Br3 Cl3 Li1 Na5 [P1] | BEEF-vdW (remark: doubtful: it includes the strain energy of another functional's geometry) | energy of mixing ΔE_mix (reference states: Li2ClBr and Na2ClBr, both in space group P-4m2): 4.278 meV per atom